PBEsol gives a neutral vacancy on the O sublattice (v_{O}) (site 3 of 4) in Mg2V2O7 in C2/c, No. 15 (vs. pure elements, 44 atoms/cell) a ΔE_f of 5.83 eV.

LDA predicts that a neutral Ca vacancy (site 5 of 5) in Ca5MnP4 in Cm (30-atom cell, from the pure elements) (remark: not the ground state; doubtful: it includes the strain energy of another functional's geometry) has a ΔE_f of 3.31 eV.

vdW-DF3-opt1 gives neutral Al on the La site (AlLa) in La2Rh4AlGe3 in P-4m2, No. 115 (vs. pure elements, 40 atoms/cell) (remark: doubtful: it includes the strain energy of another functional's geometry) a ΔE_f of 2.97 eV.

rMS-RPBEl predicts that a neutral vacancy on the Se sublattice (VSe) (next to 2 Cd and 2 Zn) in Cd3HgZn2Se6 in Cm, No. 8 (vs. pure elements, 36 atoms/cell) (remark: doubtful: it includes the strain energy of another functional's geometry) has a ΔE_f of 2.33 eV.

HSE06 gives the neutral Br self-interstitial (Br_{i}) in In2SnBr2I2 in P-1, No. 2 (vs. pure elements, 35 atoms/cell) (remark: doubtful: it includes the strain energy of another functional's geometry) a ΔE_f of 0.07 eV.

PBEsol gives a neutral Pt vacancy in CuPtSb in F-43m (24-atom cell, from the pure elements) a ΔE_f of 1.06 eV.

r2SCAN+rVV10 gives neutral Se on the S site (SeS) (site 3 of 4) in W3MoS4Se2Te2 in P3m1, No. 156 (vs. pure elements, 48 atoms/cell) (remark: doubtful: it includes the strain energy of another functional's geometry) a ΔE_f of 0.46 eV.

r2SCAN predicts that a neutral vacancy on the Ca sublattice (VCa) in CaAg5 in F-43m, No. 216 (24-site supercell, μ_Ca at the Ca-rich limit) (remark: doubtful) has a ΔE_f of 2.39 eV.

LDA predicts that a neutral Ga-on-Cu antisite in PdCuGaO4 in Imma (28-atom cell, from the pure elements) (remark: doubtful: it includes the strain energy of another functional's geometry) has a ΔE_f of -1.93 eV.

optB88-vdW predicts that a neutral vacancy on the S sublattice (VS) (site 1 of 4) in Cd4HgS4Se in Cm, No. 8 (vs. pure elements, 30 atoms/cell) (remark: doubtful: it includes the strain energy of another functional's geometry) has a ΔE_f of 2.57 eV.

BEEF-vdW predicts that a neutral vacancy on the P sublattice (VP) (next to 1 Nb and 5 Ta) in TaNbP2 in Pc, No. 7 (vs. pure elements, 32 atoms/cell) (remark: doubtful: it includes the strain energy of another functional's geometry) has a ΔE_f of 4.28 eV.

HSE06 predicts that a neutral Ta-on-Nb antisite in TaNbMo6 in P4/mmm (32-atom cell, from the pure elements) (remark: doubtful: it includes the strain energy of another functional's geometry) has a ΔE_f of -0.12 eV.

N12 gives a neutral vacancy on the Se sublattice (VSe) (site 2 of 4) in Mg4CdZnSe6 in P2/m, No. 10 (vs. pure elements, 48 atoms/cell) (remark: doubtful: it includes the strain energy of another functional's geometry) a ΔE_f of 1.98 eV.

r2SCAN+rVV10 gives a neutral vacancy on the Ca sublattice (VCa) (13-fold site) in Ca3Mg4Ge4 in C2/m, No. 12 (vs. pure elements, 33 atoms/cell) a ΔE_f of 2.14 eV.

HSE06 predicts that a neutral vacancy on the Sr sublattice (VSr) (next to 1 Au, 8 Sn and 5 Sr) in Sr5Au2Sn5 in C2/m, No. 12 (vs. pure elements, 36 atoms/cell) (remark: doubtful: it includes the strain energy of another functional's geometry) has a ΔE_f of 2.27 eV.

r2SCAN gives a neutral Sn vacancy (site 1 of 3) in La2Ag3CuSn4 in P-4m2 (30-atom cell, from the pure elements) (remark: doubtful: it includes the strain energy of another functional's geometry) a ΔE_f of 0.71 eV.